According to r2SCAN, Pb5Fe2O7Cl2 in I4/mmm has an average volume per atom of 17.4 A^3/atom. According to r2SCAN, KAuBi in P6₃/mmc, No. 194 has an average volume per atom of 34.1 A^3/atom.